DFT results

ordered Ge0.25Sn0.75S1.25Se0.75 [Pm, no. 6], +1.6% equibiaxial strain in (001), other strain components zero by PET-MAD-S 1.6+D3(BJ) (machine-learned potential) -> energy relative to the unstrained cell 6.048 meV/atom, mean in-plane stress, positive in tension 2.513 GPa
ordered W0.5Mo0.5O3 [Cmm2, no. 35], under uniaxial strain of +1.5% in the [010] direction by PBE -> energy relative to the unstrained cell 1.116 meV/atom, uniaxial stress, positive in tension 1.691 GPa